kesterite Ag2ZnGeSe4
functional: r²SCAN
remark: without LO-TO splitting
highest zone-center phonon: 260 cm-1

ZnSi64 in No. 215, T = 600 K
functional: r²SCAN
median free path (heat carriers): 100 nm
median speed (heat carriers): 4.2 km/s
median lifetime (heat carriers): 19 ps

AgCuPO4 in No. 82, T = 300 K
functional: r²SCAN
median free path (heat carriers): 13 nm
median speed (heat carriers): 2.1 km/s
median lifetime (heat carriers): 5.0 ps

CdIn4P4S in No. 160
functional: r²SCAN
remark: signs depend on the cell's orientation
second-harmonic coefficient (d33): 72.6 pm/V
second-harmonic coefficient (d22): -56.2 pm/V
second-harmonic coefficient (d31): -38.1 pm/V

BaBi2O4 in No. 12, p-type conduction
functional: HSE06 + spin-orbit coupling
highest power factor over relaxation time (300 K): 18 ×10¹⁰ W/(m K² s)
highest power factor over relaxation time (600 K): 22 ×10¹⁰ W/(m K² s)
highest power factor over relaxation time (900 K): 22 ×10¹⁰ W/(m K² s)

LiGa in Fd-3m, electrons
functional: r2SCAN + spin-orbit coupling
remark: The undoped crystal's own electrons and holes change the coefficient by 10 μV/K or more up to 10²¹ per cm³ at 300 K, up to 10²¹ at 600 K and up to 10²¹ at 900 K, and the second set's often at heavier doping and lower temperature too. Those values hang on the overlap, and on giving electrons and holes the same relaxation time. r2SCAN can close a real gap. HSE06 gives these bands no gap
Seebeck coefficient at 900 K (doping 1e+18 per cm³): -11 μV/K
Seebeck coefficient at 900 K (doping 1e+19 per cm³): -12 μV/K
Seebeck coefficient at 900 K (doping 1e+20 per cm³): -21 μV/K
Seebeck coefficient at 900 K (doping 1e+21 per cm³): -79 μV/K

Ba5BiSbO2 in No. 123
functional: HSE06 + spin-orbit coupling
undoped Seebeck coefficient (a, 300 K): 400 μV/K
undoped Seebeck coefficient (a, 600 K): 190 μV/K
undoped Seebeck coefficient (a, 900 K): 103 μV/K
undoped Seebeck coefficient (c, 300 K): -592 μV/K
undoped Seebeck coefficient (c, 600 K): -281 μV/K
undoped Seebeck coefficient (c, 900 K): -200 μV/K

Ag2MgSiS4 in No. 121, p-type conduction
functional: HSE06 + spin-orbit coupling
Seebeck coefficient at 300 K (doping 1e+18 per cm³): 610 μV/K
Seebeck coefficient at 300 K (doping 1e+19 per cm³): 411 μV/K
Seebeck coefficient at 300 K (doping 1e+20 per cm³): 216 μV/K
Seebeck coefficient at 300 K (doping 1e+21 per cm³): 82 μV/K

LaCu3O4 in Pm-3n
functional: r²SCAN
mean phonon frequency: 259 cm-1
Debye temperature of the mean phonon frequency: 498 K
widest phonon gap: 0 cm-1
zero point energy: 48.3 meV/atom
isochoric specific heat at 298 K: 0.437 J/(g K)

Cu2GeTe3 in No. 44, p-type conduction
functional: r2SCAN + spin-orbit coupling
remark: The undoped crystal's own electrons and holes change the coefficient by 10 μV/K or more up to 10²¹ per cm³ at 300 K, up to 10²¹ at 600 K and up to 10²¹ at 900 K, and the second set's often at heavier doping and lower temperature too. Those values, of which some even have their sign reversed, hang on the overlap, and on giving electrons and holes the same relaxation time. r2SCAN can close a real gap
Seebeck coefficient at 600 K (doping 1e+18 per cm³): -1 μV/K
Seebeck coefficient at 600 K (doping 1e+19 per cm³): -1 μV/K
Seebeck coefficient at 600 K (doping 1e+20 per cm³): 4 μV/K
Seebeck coefficient at 600 K (doping 1e+21 per cm³): 37 μV/K

SrS4O13 in No. 15
functional: r²SCAN
isochoric specific heat at 298 K: 0.675 J/(g K)

CdBeTe2 in No. 33, T = 300 K
functional: r2SCAN+rVV10
lattice thermal conductivity within one 100 nm grain (a): 2.1 W/(m K)
lattice thermal conductivity within one 100 nm grain (b): 2.7 W/(m K)
lattice thermal conductivity within one 100 nm grain (c): 2.4 W/(m K)